Simulation summary

A surface Ni atom (bonded to H and 9 Ni; level with the adsorbate-free surface's top heavy atom; one of 4 alike) beside the adsorbed product of the step H2 → H* + H* (H2 dissociates at a bond to H) on bare Ni(111) (coverage 1.20 per nm²) was studied in PBEsol ΔSCF on r²SCAN+rVV10 geometries (remark: the product may have lower forms; about the mean of a spin-split line), where its EB(Ni 2p3/2) − EB(substrate Ni 2p3/2) equals -0.22 eV.